DFT results

According to GLLB-SC, Sr$_{3}$STe$_{2}$ (P$\bar{3}$m1) has a hole mass (harmonic mean over directions) of 0.502 m_e.
At the DFT-HSE06 level, Ca$_{3}$CdO$_{4}$ (Pmmm) (remark: doubtful) shows a hole mass (harmonic mean over directions) of 1.028 m_e.
According to TASK, Li2SrCaSb2 (P-3m1) has a hole mass (harmonic mean over directions) of 0.262 m_e.
According to SCAN+rVV10, ZrHfS$_{3}$Se (P3m1) has a hole mass (harmonic mean over directions) of 0.322 m_e.
According to DFT-r2SCAN, MgHgSn2As3P (P1) has a hole mass (harmonic mean over directions) of 0.107 m_e, a highest zone-centre vibration of the computed cell of 342.7 cm⁻¹ and an energy of mixing from MgHgSn2As4 and MgHgSn2P4 in the I-4 structure of 1.523 meV/atom.
According to N12, Li$_{2}$MgPbSe$_{3}$S (P1) has a hole mass (harmonic mean over directions) of 0.569 m_e.
According to DFT (LDA), Sb2OSe2 (Cmc21) (remark: doubtful: the gap is so narrow that the bands may be inverted) has a hole mass (harmonic mean over directions) of 0.485 m_e.
At the GAM level, Ca$_{2}$LaNbO$_{6}$ (R3) shows a hole mass (harmonic mean over directions) of 3.464 m_e.